{"formula": "GeO2", "sg": "I4/m", "xc": "r2SCAN meta-GGA", "formation energy [eV per atom]": -1.8, "lab value": "GeO2 (phase not stated): formation enthalpy = -128.6 kcal/mol, or -1.859 eV/atom (298 K)"}